- Mg8Ga2Si [C2/m]: r2SCAN formation enthalpy -0.07 eV per atom